DFT results

Within r²SCAN, LiTl₂In₃F₁₂(011̄2) surface (space group R3̄m) (remark: perhaps lowered by a distortion) is found to have a surface energy of 0.31 J/m².